First-principles data

RPBE + dilute-defect thermodynamics predicts that cubic Al2Sc (space group Fd-3m) (0.2 at.% excess Al) (remark: the same calculation in r2SCAN missed its lab check on diffusion in compounds; a lower path may exist) has an effective activation energy for diffusion via the Al interstitial at 300 °C (formation + migration) of 3.26 eV and an effective activation energy for diffusion via the Sc interstitial at 300 °C (formation + migration) of 6.04 eV.